According to DFT-r2SCAN, a pair made of a Si-on-Y substitution and a N-on-O substitution in cubic Y2O3 (charge +1, C1 symmetry, local vibrational mode: the 2nd highest of 5) (remark: its lab check passed, but had no case like this) has a ²⁸Si→³⁰Si isotope shift of the harmonic frequency for the defect's Si atom of -7.8 1/cm and a ¹⁶O → ¹⁸O isotope shift of the harmonic frequency for an O atom 1.69 Å from the defect Si atom of -21.4 1/cm. According to DFT-r2SCAN, Si on Ga's site next to a vacancy of Ga in zinc-blende GaP (space group F-43m) (charge 0, Cs symmetry, local vibrational mode: the 2nd highest of 4) (remark: the ground state's spin is unsure; a nearby empty level may soften the modes too much) has a ²⁸Si→³⁰Si isotope shift of the harmonic frequency for the defect's Si atom of -7.9 1/cm. At the DFT-r2SCAN level, a pair made of a H interstitial and a substitutional C atom in α-Ge (at the measured lattice, charge 0, C3v symmetry, local vibrational mode: the highest of 4, mainly a stretch of C-H) shows a Δω_harm (H→D at the defect) of -712.7 1/cm, a ratio of harmonic wavenumbers before and after replacing the H atom in the defect with deuterium of 1.362 and a ¹²C→¹³C isotope shift of the harmonic frequency for the defect's C atom of -7.9 1/cm. According to DFT-r2SCAN, a pair made of a H interstitial and a N-on-O substitution in rutile GeO2 (space group P4_2/mnm) (charge +1, Cs symmetry, local vibrational mode: the highest of 3, mainly a stretch of O-H) (remark: rough, as the stretch pulls hard on its neighbours) has a Δω_harm (H→D at the defect) of -898.2 1/cm, a ratio of harmonic wavenumbers before and after replacing the H atom in the defect with deuterium of 1.373 and a ¹⁶O → ¹⁸O isotope shift of the harmonic frequency for an O atom 0.99 Å from the defect H atom of -10.8 1/cm. According to DFT-r2SCAN, N on O's site next to Na on Zn's site in wurtzite ZnO (space group P63mc) (charge +4, C1 symmetry, local vibrational mode: the 4th highest of 5 found about its light atoms, mostly of atoms other than the defect's N, in a phonon gap) (remark: its lab check passed, but had no case like this; further local modes may be missing) has a Δω_harm (¹⁴N → ¹⁵N at the defect N) of -1.0 1/cm. At the DFT-r2SCAN level, Ti on Hf's site next to interstitial H in HfO2 (space group Pca21) (charge -2, C1 symmetry, local vibrational mode: the 3rd highest of 3) shows a Δω_harm (H→D at the defect) of -270.3 1/cm and a ratio of harmonic wavenumbers before and after replacing the H atom in the defect with deuterium of 1.321. At the DFT-r2SCAN level, Al on La's site next to N on O's site in hexagonal La2O3 (space group P-3m1) (charge -1, at a 4-fold site of O, C1 but nearly Cs symmetry, local vibrational mode: the highest of 4, shared by the defect's Al and N) (remark: its lab check passed, but had no case like this) shows a Δω_harm (¹⁴N → ¹⁵N at the defect N) of -16.7 1/cm and a ¹⁶O → ¹⁸O isotope shift of the harmonic frequency for an O atom 1.84 Å from the defect Al atom of -1.0 1/cm. At the DFT-r2SCAN level, As on N's site next to B on Ga's site in wurtzite GaN (space group P63mc) (charge +1, Cs symmetry, local vibrational mode: the 5th highest of 7, mainly a stretch of As-B, in a phonon gap) (remark: its lab check passed, but had no case like this) shows a harmonic vibrational frequency shift on substituting ¹⁰B for the defect's ¹¹B of 7.0 1/cm and a Δω_harm (¹⁴N → ¹⁵N at an N site 1.58 Å from the defect B) of -6.1 1/cm. According to DFT-r2SCAN, a pair made of a Si-on-Al substitution and a Ge-on-Al substitution in α-Al2O3 (charge -2, C3 symmetry, local vibrational mode: the 2nd highest of 2) (remark: its lab check passed, but had no case like this; may lie within the host's longitudinal optical band) has a ²⁸Si→³⁰Si isotope shift of the harmonic frequency for the defect's Si atom of -3.3 1/cm. At the DFT-r2SCAN level, a Mg-on-In substitution in bixbyite In2O3 (space group Ia-3) (charge -1, S6 symmetry, local vibrational mode: the only one, in a phonon gap) (remark: its lab check passed, but had no case like this; may lie within the host's longitudinal optical band) shows a ²⁴Mg → ²⁶Mg isotope shift of the harmonic frequency (defect Mg atom substituted) of -3.5 1/cm. At the DFT-r2SCAN level, a pair made of a N-on-P substitution and a Be-on-In substitution in zincblende InP (charge +2, Cs symmetry, local vibrational mode: the 5th highest of 9 found about its light atoms) shows a Δω_harm (¹⁴N → ¹⁵N at the defect N) of -1.9 1/cm. At the DFT-r2SCAN level, a pair made of a C-on-As substitution and an As-on-Ga antisite defect in cubic GaAs (charge 0, C3v symmetry, local vibrational mode: the highest of 2, 2-fold degenerate) shows a ¹²C→¹³C isotope shift of the harmonic frequency for the defect's C atom of -19.2 1/cm. According to DFT-r2SCAN, a pair made of a P-on-S substitution and an O-on-S substitution in 2H-MoS2 (2H polytype, at the measured lattice, charge -1, C3v symmetry, local vibrational mode: the highest of 3) has a ν_harm(¹⁸O) − ν_harm(¹⁶O) for isotopic substitution of the defect O of -25.9 1/cm. According to DFT-r2SCAN, a pair made of the O self-interstitial and a Ge-on-Zr substitution in monoclinic ZrO2 (charge 0, at a 4-fold site of O, C1 symmetry, local vibrational mode: the only one, mainly a stretch of O-O) (remark: its lab check passed, but had no case like this; the structure may be metastable in r2SCAN) has a ν_harm(¹⁸O) − ν_harm(¹⁶O) for isotopic substitution of the defect O of -23.9 1/cm and a change in harmonic vibrational wavenumber when one ¹⁶O located 1.43 Å from the defect's oxygen is replaced by ¹⁸O of -29.4 1/cm. According to DFT-r2SCAN, a pair made of a H interstitial and a missing La atom in rhombohedral LaAlO3 (space group R-3c) (charge -2, C2 symmetry, local vibrational mode: the 2nd highest of 2, a bend or wag of H across its bond to O) has a ¹⁶O → ¹⁸O isotope shift of the harmonic frequency for an O atom 0.97 Å from the defect H atom of -3.4 1/cm. At the DFT-r2SCAN level, a pair made of a H interstitial and a Na-on-Cu substitution in cuprite (Cu2O) (charge +1, C1 symmetry, local vibrational mode: the 3rd highest of 6, a bend or wag of H across its bond to O) (remark: the structure may be metastable in r2SCAN) shows a ¹⁶O → ¹⁸O isotope shift of the harmonic frequency for an O atom 0.98 Å from the defect H atom of -8.8 1/cm. According to DFT-r2SCAN, a pair made of a missing Si atom and a B-on-Ge substitution in zincblende SiGe (an ordered alloy, charge -1, C3v symmetry, local vibrational mode: the 3rd highest of 3, 2-fold degenerate, in a phonon gap) (remark: its lab check passed, but had no case like this; the ground state's spin is unsure; a nearby empty level may soften the modes too much; another spin is lower in r2SCAN) has a harmonic vibrational frequency shift on substituting ¹⁰B for the defect's ¹¹B of 1.4 1/cm.